Within DFT-r2SCAN, Ti6CN (No. 12) (remark: elastically unstable) is found to have a mass per unit volume of 4.57 g/cm3.